HSE06 gives La₂YGa₃N₆ (C2) an average distance from La to its 4 nearest neighbors of 2.485 Å and an average distance from Y to its 4 nearest neighbors of 2.339 Å.